First-principles data

Compound & Symmetry & Theory & Enthalpy of formation [eV per atom] \\
\hline
orthorhombic ordered Hf$_{0.75}$Ti$_{0.25}$Se$_{2}$ & Cmmm, #65 & PBEsol & -0.91 \\